crystal  space group  functional  Voigt–Reuss–Hill shear modulus [GPa]  aggregate Young's modulus Y (VRH) [GPa]  elastic constant C11 [GPa]  elastic constant C12 [GPa]  elastic constant C13 [GPa]  elastic constant C33 [GPa]
BaLaRu₂Ge₂  P4mm  PET-OMAD-S (machine-learned potential)  29.69  77.78  155.6  54.20  36.37  83.21